DFT results

Ta on Hf's site near the interface of amorphous HfO2 on amorphous InGaZn4O7, 0.8 Å into the amorphous HfO2 from interface 1, at a site bonded to 5 O, Fermi level at the VBM of amorphous InGaZn4O7, against bcc Ta and hcp Hf by DFT (r2SCAN) (remark: one site in one model; includes a wider rearrangement of the stack; not checked against measurements) → formation energy (charge +1) -0.96 eV
a-In$_2$O$_3$, In atom (neighbours O at 2.16, 2.18, 2.19, 2.25, 2.29 and 2.46 Å; H at 2.11 Å; nearest metal In at 3.15 Å; 2.11 Å from the defect) at interstitial H (charge -1; as H on metal; nearest metals In at 2.1 Å, In at 2.2 Å, In at 2.4 Å, In at 2.5 Å and In at 3.2 Å) by LAK ΔSCF on r²SCAN geometries (remark: not checked against measurements; a learned potential made the glass; usually not the lowest form at this charge; includes a lasting rearrangement of the glass; without the cell's charged background, about 0.2 eV higher per unit of positive charge) → core-level In 3d binding-energy shift (relative to its element's mean in the defect-free film) 0.19 eV
amorphous In-Ga-Zn oxide (In:Ga:Zn = 3:2:1), mean spectrum of 8 random O atoms, defect-free, quenched sample 4, 1 eV broadening, energy scale calibrated to ZnO's measured peak by r²SCAN with half a core hole (remark: not checked against measurements; a learned potential made the glass) → peak cross-section of the O K-edge absorption (1st of 2 peaks) 0.92 Mb, peak cross-section of the O K-edge absorption (2nd of 2 peaks) 0.97 Mb
zinc-blende indium(III) phosphide, migration of the Ti interstitial, path: the lowest for long-range travel, charge +4 by hybrid DFT (HSE06) (remark: the same calculation in r2SCAN missed its lab check) → lowest principal value of the saddle's elastic dipole less the ground state's orientation average (positive if it expands the crystal) 0.4 eV, middle principal value of the saddle's elastic dipole less the ground state's orientation average (positive if it expands the crystal) 2.2 eV, highest principal value of the saddle's elastic dipole less the ground state's orientation average (positive if it expands the crystal) 2.2 eV
CdTe (F-43m) with Cu on 3.12% of the Cd sites (4.5×10²⁰ cm⁻³), periodic array of neutral dopants, at the undoped r2SCAN+rVV10 lattice, no spin-orbit coupling by TASK on r²SCAN geometries (remark: not checked against measurements) → shift of the valence band edge on doping (aligned at the host's cores) 0.147 eV, spectral weight kept by the valence band edge 78 %, share of the valence band edge on Cu 16 %, spin splitting of the valence band edge (minority minus majority) 0.060 eV, shift of the conduction band edge on doping (aligned at the host's cores) 0.021 eV, spectral weight kept by the conduction band edge 100 %
the reaction Mo(CH3C(CH2)(CH3)N)((CH3)3CN)(N(CH3)2)2* → Mo((CH3)3CN)(N(CH3)2)2* + CH3C(CH2)(CH3)N* on Mo/N-terminated β-Mo2N(001) by harmonic transition-state theory on r²SCAN+rVV10//rev-vdW-DF2 (remark: the same calculation in rev-vdW-DF2 missed its lab check on barriers) → log10 of the forward rate constant in s⁻¹ (200 °C) -0.6, log10 of the forward rate constant in s⁻¹ (300 °C) 1.7, log10 of the forward rate constant in s⁻¹ (400 °C) 3.4, log10 of the backward rate constant in s⁻¹ (300 °C, per site at unit coverages) 0.7
polar Pca2₁ phase of HfO$_2$ with 3.12 cat.% La and 3.12 cat.% P, zero stress, single Hf$_{30}$LaPO$_{64}$ SQS cell, homogeneous polarization switching with polar and spacer layers interchanged by DFT-LDA (remark: not checked against measurements) → energy of the reversed state relative to the start, with the dopants left in place 6.9 meV per formula unit, spontaneous polarization (half the charge switched along c) 49.3 μC/cm²
rutile SnO$_2$(110) bearing terminal and bridging OH at 4.7 and 4.7 nm⁻² respectively, F atom (in F5W; bonded to W) of the adsorbed product of the step O-H* + WF6 → O-WF5* + HF, adsorbate coverage of 0.78 per nm² by r²SCAN ΔSCF on r²SCAN+rVV10 geometries (remark: not checked against measurements; the product may have lower forms; less sure, as electrons probably drifted into a level that the hole pulls down) → core-level F 1s binding-energy shift (relative to F bonded to W in gaseous WF6) -3.11 eV, final-state (screening) part of the F 1s shift (relative to F bonded to W in gaseous WF6) -1.09 eV
monoclinic ZrO$_2$($\bar{1}$11) hydroxylated to 4.5 bridged OH groups/nm², surface Zr atom (bonded to 6 O, and to F of the adsorbate; 1.2 Å below the adsorbate-free surface's top heavy atom) beside reacted CF2 (split into CHFO (with OH from the slab, on Zr) and F (on Zr)), adsorbate coverage of 0.75 per nm² by HSE06 ΔSCF on r²SCAN+rVV10 geometries (remark: its lab check passed, but had no case like this; its calibration, in a metal, may not carry over; other products may be lower; less sure for a transition metal in a compound) → core-level Zr 3d5/2 binding energy (from the vacuum level of the adsorbate-free surface, calibrated to one measured line) 186.41 eV
perovskite KNbO3, (111) film at +2% biaxial strain, space group Cm, pseudocubic axes a ≤ b ≤ c by DFT-LDA (remark: not checked against measurements; the cell is polar, so this may be a frozen ferroelectric's response) → ionic polarization from formal charges 24.7 μC/cm²
intermediate of the gas-phase ligand exchange Co(Me-amd)2 + BH3 → CoH(Me-amd) + BH2N(C(CH3)(NCH3))(CH3), quartet, with both the old and the new bonds; Me-amd: N,N'-dimethylacetamidinate by r²SCAN-D4//ωB97X-D3(BJ) (remark: not checked against measurements) → enthalpy at 298 K relative to the separated reactants -245.2 kJ/mol
2H-MoS$_2$:N (P63/mmc, [N] = 5.8×10²⁰ cm⁻³, 1.56% of S sites), bulk layered host at its undoped r2SCAN+rVV10 lattice constants, regularly spaced neutral dopants, without spin-orbit effects by r²SCAN on r²SCAN+rVV10 geometries (remark: not checked against measurements) → shift of the valence band edge on doping (aligned at the host's cores) 0.130 eV, spectral weight kept by the valence band edge 84 %, share of the valence band edge on N 4.2 %, shift of the conduction band edge on doping (aligned at the host's cores) 0.044 eV, spectral weight kept by the conduction band edge 95 %, share of the conduction band edge on N 0.1 %
the reaction CH3OH* → CH3* + OH* on Mo(321) precovered with 1.2 PhEt per nm², 1.67 nm² cell, PhEt: ethylbenzene by rev-vdW-DF2 (remark: this method missed its lab check on clean surfaces' barriers) → activation barrier from the adsorbed reactant 0.78 eV, reverse activation barrier from the separately adsorbed products 3.15 eV
lone Na ad-atom on W(110) by transition-state theory on PBEsol with r²SCAN+rVV10's prefactor (remark: the same calculation in r2SCAN+rVV10 missed its lab check on barriers; only a scale, as the barrier is under 3 kT) → rate per path of hopping in the easiest direction (25 °C) 1.7e+11 s⁻¹, rate per path of hopping in the easiest direction (100 °C) 2.5e+11 s⁻¹, rate per path of hopping in the easiest direction (250 °C) 3.8e+11 s⁻¹, rate per path of hopping in the easiest direction (400 °C) 4.8e+11 s⁻¹
gaseous PtMe3(NH2), name: amidotrimethylplatinum by ωB97X-D3(BJ) → Hirshfeld charge on the Pt atom 0.50 e, least positive Hirshfeld charge on one methyl ligand -0.12 e, most positive Hirshfeld charge on one methyl ligand 0.00 e, Hirshfeld charge on the amido ligand -0.25 e
hafnium dioxide (space group Pca2$_1$, No. 29), In-for-Hf substitution (In$_{\mathrm{Hf}}$), net spin moment: 1 μB for charge 0, 0 μB for charge -1 by HSE06 + one-dimensional multiphonon theory (remark: the same atoms are lower as another defect; from an extrapolated curve; near or past the s-wave limit, so it only shows fast capture; such values missed their lab check badly, and real capture can be far faster) → direct multiphonon capture cross-section at 300 K (hole capture at charge -1) 9.6e-14 cm², direct multiphonon capture cross-section at 150 K (hole capture at charge -1) 1.5e-13 cm², direct multiphonon capture cross-section at 450 K (hole capture at charge -1) 7.4e-14 cm², direct multiphonon capture coefficient at 300 K (hole capture at charge -1) 6e-07 cm³/s, activation energy of the capture cross-section near 300 K (hole capture at charge -1) -0.02 eV